Calculated properties

At the r²SCAN+rVV10 level, the etch step (*O)2SiF(OH) + HF(g) + H2O(g) → (*O)2SiF2 + H2O(g) + H2O(g) (HF replacing OH, with H2O as the proton's relay) on α-quartz SiO2(0001) with 9.7 geminal silanols per nm² (1.44 nm² cell) (remark: not checked against measurements) shows a pre-reaction coadsorption energy of the two molecules (negative values indicate binding) of -1.12 eV, a ΔE (separated reactants → separated products) of 0.09 eV, an energy of the adsorbed products relative to the separated reactants of -1.09 eV and a desorption energy E_des of both gas-phase products of 1.19 eV.

At the r²SCAN+rVV10 level, the band of the rock of CH3 bonded to C (mixed with the C-C stretch of CH3 bonded to C; wag of CH2 bonded to C and three Mo; the 3rd highest in wavenumber of 5 such; one mode per cell) at the reacting site after the step ZnEt2 → ZnEt* + Et* on adsorbate-free Mo(110) (computational cell 1.1 nm² in area) (remark: the product may have lower forms) shows a contribution of the assigned motion to the band of 50 %.

At the r²SCAN+rVV10 level, a C atom (in C3H9Si; bonded to 3 H and Si; one of 3 alike) of reacted SiMe3Cl (split into C3H9Si (on O) and Cl (on Al)) on clean amorphous Al2O3 (adsorption density 0.90 nm⁻²) (remark: one small patch, and a learned potential made the glass; other products may be lower) shows a C–H bond length of 1.09 angstrom, a C–Si bond length of 1.86 angstrom and a vertical offset Δz from the highest non-H atom of the pre-adsorption surface of 1.9 angstrom.

At the r²SCAN on HSE06 geometries level, N on O's site next to interstitial Cu in monoclinic HfO2 (space group P21/c) (charge +1, spin 1/2, on the O site with 3 Hf at a mean 2.08 Å, about C1 symmetry) shows a total net spin on copper atoms of 0.51 electrons, a total net spin on hafnium atoms of 0.01 electrons, a total net spin on nitrogen atoms of 0.16 electrons and a total net spin on oxygen atoms of 0.32 electrons.

At the TASK level, a phosphorus vacancy near the interface of Al2O3 with the In-terminated (001) surface of InP (7.9 Å into the InP from interface 2, the lower cation-terminated (001) face of InP against Al2O3, at a site bonded to 4 In) (remark: one site in one model; shallow levels aren't counted) shows a stable charge state q at E_F = E_V (InP) of 1 e and a charge state with the lowest formation energy for E_F at the CBM of InP of -1 e.

According to HSE, vanadium (V, which isn't a vacancy) on Si's site in beta-Si3N4 (space group P63/m) (charge 0, spin 1/2, about Cs symmetry, nucleus: N with 2 Si at 1.71 to 1.72 Å and 1 V at 1.84 Å, 1.84 Å from the atom with the most spin, mean of 3 alike) has a smallest-magnitude principal value of the ¹⁴N hyperfine tensor of -4.20 MHz, a nitrogen-14 hyperfine interaction tensor eigenvalue with the middle absolute value of -6.16 MHz, a ¹⁴N hyperfine A-tensor eigenvalue with the largest absolute value of -9.16 MHz and a core spin-polarisation contribution to the ¹⁴N Fermi contact term of 1.46 MHz.

At the DD-PBE0 on HSE06 geometries level, substitutional chromium on the silicon site in 3C-silicon carbide (3C polytype, charge +1, spin 1/2, about D2d symmetry, nucleus: Si with 4 C at 1.88 to 1.89 Å, 4.36 Å from the atom with the most spin, mean of 4 alike) shows an integrated spin magnetization in the atom's Voronoi volume of 0.000 electrons.

At the r²SCAN level, a Si dangling bond with three N back-bonds plus an added F atom near the interface between Si3N4 and GaN(1-100) (5.0 Å into the a-Si3N4 from interface 2) (remark: one site in one model; the site was built around H, so may be tight; a lower structure may be missing; not checked against measurements) shows a binding energy of F relative to a free F atom (positive if bound), charge state 0 before and after binding of 6.34 eV, a binding energy relative to an isolated F atom (positive if bound) with the Fermi level at the valence band maximum of GaN of 3.46 eV, an E_bind(F) (isolated-atom reference, exothermic positive, E_F at midgap of GaN) of 4.64 eV and a F removal energy referenced to the free atom at E_F = E_v + E_g of GaN (positive if bound) of 5.83 eV.

At the r²SCAN+rVV10 level, the band of the Mo-O stretch of O bonded to Mo and two Ti (mixed with the symmetric Mo-O stretch of O bonded to Mo and Ti; one mode per cell) at the reacting site after the step MoO2Cl* → MoO2* + Cl* (earlier: MoO2Cl2 dissociates at its bond to Cl) on bare anatase-TiO2(101) (computational cell 1.2 nm² in area) (remark: such values missed their lab check in r2SCAN+rVV10; the product may have lower forms; less sure, as it couples to atoms that were held) shows a harmonic vibrational frequency of 710 cm-1.

According to rev-vdW-DF2, the reaction TaCp2N* → TaCpN* + (Cp)* on N-terminated ε-TaN(10-11) (remark: this method missed its lab check; an adsorbate's ring lies on the surface, and has nearly left its metal) has an intrinsic activation energy of the surface step, from the adsorbed reactant of 0.26 eV.

According to r²SCAN+rVV10, a free-standing ZrO2 slab (parent phase: monoclinic P21/c, orientation: (-101), cation layers: 8) (H2O coverage of 4 per 35 Å² on each side) (remark: not checked against measurements) has a ⟨M–OH⟩ bond length for surface OH shared by 3 metal centers of 2.29 angstrom, an average Bader charge of surface OH bonded to 3 cations of -0.70 e and a mean Bader charge of surface μ_1-H2O of -0.01 e.

At the LAK on r²SCAN geometries level, an In atom (bonded to 6 O; 3.92 Å from the defect) at an O vacancy holding one H (charge +1; as H on metal; the missing O was bonded to 1 In and 2 Zn; nearest metals Zn at 1.9 Å, Zn at 2.0 Å, In at 2.1 Å, In at 3.3 Å and Ga at 3.4 Å) in amorphous multicomponent oxide with In, Ga and Zn cations in a mole ratio of 3:1:2 (remark: such values missed their lab check, which had only other elements; a learned potential made the glass) shows a quadrupole coupling constant C_Q of ¹¹⁵In of 279 MHz.

According to TASK, a vacant O site near the amorphous HfO2/monolayer WSe2 interface (2.5 Å from interface 1 in a-HfO2, coordinated by 3 Hf) (remark: one site in one model; one charge is only metastable; the same calculation in HSE06 missed its lab check) has a trap energy above the valence band of 1L WSe2, +1/0 transition of 1.71 eV.

According to RPBE//rev-vdW-DF2, the surface reaction HCOOH* → CHOH* + O* over Ru(0001) at a chd coverage of 1.9 per nm² (1.59 nm² cell, chd: 1,3-cyclohexadiene) (remark: not checked against measurements; an adsorbed state may be short-lived) has a ΔE_r (each adsorbed species calculated separately) of -0.28 eV.

At the RPBE on rescaled r²SCAN geometries level, interstitial He in ZrSi2 (space group Cmcm) (most stable site, He next to 5 Si, He taken from He gas) (remark: not checked against measurements) shows an E_sol (no ZPE) of 3.14 eV and a zero-point-corrected dissolution energy (zero-point term from r²SCAN) of 3.27 eV.

According to PBEsol ΔSCF on r²SCAN+rVV10 geometries, a surface Al atom (bonded to H and 3 N; 0.1 Å above the adsorbate-free surface's top heavy atom) beside reacted SiH3(NiPr2) (split into C6H16NSi (on Al and N) and H (on Al)) on bare AlN(10-10) surface (adsorption density 1.08 nm⁻²) (remark: its lab check passed, but had no case like this; its calibration, in a metal, may not carry over; other products may be lower) has an Al 2p3/2 core-level binding energy (CLBE, from the surface's pre-adsorption vacuum level, aligned to one measured peak) of 78.00 eV.